First-principles data

[r2SCAN+rVV10] 6-atom tungsten cluster on the bare (110) surface of rutile TiO₂, adsorption only, no surface reaction (remark: this method missed its lab check; depends on the slab's thickness; the flat form isn't level): energy of the heaped or upright form relative to the flat-lying form = -2.29 eV
[rev-vdW-DF2] 4-atom Al nanocluster on β-Si₃N₄(101̄0) whose surface holds 4.5 NH₂ and 4.5 NH per nm², adsorption only, no surface reaction (remark: the same calculation in r2SCAN+rVV10 missed its lab check; may include a change of the surface itself): energy of the heaped or upright form relative to the flat-lying form = 0.56 eV
[r2SCAN+rVV10] Ag_6 adsorbed on TMS-functionalized α-cristobalite SiO₂(101) (2.4 O-TMS and 2.4 OH groups per nm²), adsorption only, no surface reaction (remark: this method missed its lab check; may include a change of the surface itself; an atom lies within the surface; a lower flat form between the capping groups may have been missed; the flat form isn't level): energy of the heaped or upright form relative to the flat-lying form = -0.66 eV
[RPBE] cluster of 4 Re atoms on the clean Ta termination of θ-TaN(0001), adsorption only, no surface reaction (remark: the same calculation in r2SCAN+rVV10 missed its lab check): energy of the heaped or upright form relative to the flat-lying form = 2.09 eV